| Crystal | Symmetry | Method | Remark | me* [m_0] |
|---|---|---|---|---|
| Al3In3SbAs5 | Cm | HSE06 hybrid DFT | doubtful | 0.20 |